Within HSE, a vacancy of Ge next to interstitial H in diamond-cubic Ge in Fd-3m (at the measured lattice, charge -2, spin 1/2, about Cs symmetry, nucleus: Ge with 4 Ge at 2.46 to 2.54 Å, 2.54 Å from the atom with the most spin, mean of 2 alike) (remark: probably depends on the cell's size; sensitive to the k-mesh; the isotropic part lacks core polarization) is found to have a ⁷³Ge A-tensor principal component with the smallest absolute value of -22.5 MHz, a principal HFCC A(⁷³Ge), intermediate in magnitude of -23.3 MHz and a ⁷³Ge A-tensor eigenvalue of largest magnitude of -33.3 MHz.